We ran r²SCAN with HSE06 band edges on an Au(i) center in cubic Ga3AlP4 (space group P-43m) (an ordered alloy) (remark: a lower state may be missing; such peaks were too low in GaN) and found that its emission peak if radiative (hole capture at charge -1) is 1.21 eV.
When a substitutional Bi impurity at the Al site in InAl3As4 (space group P-43m, #215) (atomically ordered alloy) is calculated with r²SCAN with HSE06 band edges (remark: such peaks were too low in GaN), the emission peak if radiative (electron capture at charge +1) is 1.09 eV.
When a C(i) center in cubic MgZn7Se8 (space group F-43m) (an ordered alloy) is calculated with r²SCAN with HSE06 band edges (remark: a lower state may be missing; such peaks were too low in GaN), the emission peak if radiative (electron capture at charge +1) is 1.07 eV.
When Ru on Sc's site in cubic Sc2O3 (space group Ia-3) (on the 8a site with 6 O neighbours at a mean 2.12 Å) is calculated with r²SCAN with HSE06 band edges (remark: such peaks were too low in GaN), the emission peak if radiative (hole capture at charge 0) is 2.09 eV.
We ran r²SCAN+rVV10 with HSE06 band edges on a Ti(i) center in rhombohedral dibismuth tritelluride (remark: a lower state may be missing; such peaks were too low in GaN; this method missed its lab check on levels) and found that its emission peak if radiative (electron capture at charge +3) is 0.41 eV.
When a Ca(Ge) center in tetragonal germanium(IV) oxide is calculated with r²SCAN with HSE06 band edges + a polaron self-interaction correction (remark: such peaks were too low in GaN), the emission peak if radiative (electron capture at charge -1) is 1.26 eV.
When Re on the Sn site in inverse spinel dizinc stannate (space group P4122) is calculated with r²SCAN with HSE06 band edges (remark: such peaks were too low in GaN), the emission peak if radiative (hole capture at charge +1) is 0.93 eV.
We ran r²SCAN with HSE06 band edges on an Ir(Ti) center in tetragonal lead(II) titanate (remark: such peaks were too low in GaN) and found that its emission peak if radiative (electron capture at charge 0) is 1.04 eV.
When vanadium replacing Al in rhombohedral perovskite lanthanum aluminium oxide is calculated with r²SCAN with HSE06 band edges (remark: such peaks were too low in GaN; this method missed its lab check on levels), the emission peak if radiative (hole capture at charge 0) is 2.11 eV.
When a Cr(Al) center in cubic InAl3P4 (space group P-43m) (an ordered alloy) is calculated with r²SCAN with HSE06 band edges (remark: such peaks were too low in GaN; this method missed its lab check on levels), the emission peak if radiative (hole capture at charge -1) is 1.36 eV.
When a Pt(i) center in normal spinel magnesium aluminium oxide is calculated with r²SCAN with HSE06 band edges (remark: a lower state may be missing; such peaks were too low in GaN), the emission peak if radiative (electron capture at charge +1) is 2.55 eV.
When a Br(Te) center in cubic zinc telluride (space group F-43m) is calculated with r²SCAN+rVV10 with HSE06 band edges (remark: such peaks were too low in GaN; this method missed its lab check on levels), the emission peak if radiative (hole capture at charge -1) is 0.90 eV.
We ran r²SCAN with HSE06 band edges on a Ca(B) center in zinc-blende boron monophosphide (space group F-43m) (remark: such peaks were too low in GaN; this method missed its lab check on levels) and found that its emission peak if radiative (hole capture at charge -1) is 1.40 eV.
We ran r²SCAN+rVV10 with HSE06 band edges on a Pd(i) center in wurtzite cadmium(II) selenide (remark: a lower state may be missing; such peaks were too low in GaN) and found that its emission peak if radiative (electron capture at charge +1) is 0.76 eV.
When a Mg(Mo) center in 2H-molybdenum(IV) telluride (space group P63/mmc) is calculated with r²SCAN+rVV10 with HSE06 band edges (remark: such peaks were too low in GaN), the emission peak if radiative (electron capture at charge 0) is 0.73 eV.
We ran r²SCAN with HSE06 band edges + a polaron self-interaction correction on an Er(Sc) center in monoclinic ScAl7N8 (space group Cm) (an ordered alloy) (remark: such peaks were too low in GaN) and found that its emission peak if radiative (electron capture at charge +1) is 3.94 eV.